We ran r2SCAN on Sr3Ga2SnSi [Imm2] and found that its crystal density is 4.499 g/cm3, its avg. NN distance r_NN is 2.880 angstrom, its unit-cell parameter a is 4.315 angstrom, its b is 4.861 angstrom, its c is 19.33 angstrom and its mean bond length between the Si site and its 2 nearest neighbours is 2.547 angstrom. We ran HSE06+D3(BJ) on TiZrPSe2 [P2/m] and found that its cell volume per atom is 19.3 Å^3/atom.